Computed values

With SevenNet-0 (machine-learned potential), we obtain for AgSbH4F2 in I4/mmm, no. 139 (remark: doubtful: the cell and its end members may not have kept one structure) an energy relative to the composition-weighted average of AgSbF6 and AgSbH6 in their Fm-3m forms of 20.81 meV per atom.